NbW$_3$Al$_4$ [Pm, monoclinic] | HSE12+SOC | computed E$_g$: 0.00 eV
CaB$_2$Se$_4$ [Cccm, orthorhombic], at the lattice parameters of CaB$_2$S$_4$ | HISS+SOC | computed E$_g$: 2.28 eV
CsHg2GaSe4 [I222] | r2SCANh | computed E$_g$: 2.29 eV
Cd$_4$Co [I4/m, tetragonal] | hybrid DFT (HSE06) | computed E$_g$: 0.00 eV
Ta$_6$Mn$_4$CoPd [I4/mmm, tetragonal] | DFT (r2SCAN) | computed E$_g$: 0.00 eV
AlB$_3$N$_4$ [Pm, monoclinic] | DD-PBE0 | computed E$_g$: 4.41 eV
Al4PAs2Sb [I-4] | hybrid DFT (HSE06) | computed E$_g$: 1.70 eV
Ga$_3$P$_2$As [C222, orthorhombic], at the lattice parameters of In$_3$P$_2$As | HISS | computed E$_g$: 0.59 eV
Ti2GeSi2 [Immm] | PBEsol+DMFT | computed E$_g$: 0.00 eV
CsLi2Sb [R-3m] | HSE12 | computed E$_g$: 1.33 eV
PdGeTe [Pmn2$_1$, orthorhombic] | DFT-PBEsol | computed E$_g$: 0.00 eV
YSbS$_4$ [P2/m, monoclinic] | HSE06+D3(BJ) | computed E$_g$: 0.51 eV
ScNi4Ga [Cmmm] | HSE03 | computed E$_g$: 0.00 eV
SiGeO$_4$ [P1, triclinic], +1% isotropic strain within the (100) plane | r2SCANh | computed E$_g$: 6.10 eV
CaPb2SnTe4 [P2/m], -1.2% uniaxial strain along [001] | hybrid DFT (HSE06) | computed E$_g$: 0.87 eV
NbRhSi [F$\bar{4}$3m, cubic], at the lattice parameters of NbRhGe | vdW-DF-cx | computed E$_g$: 0.50 eV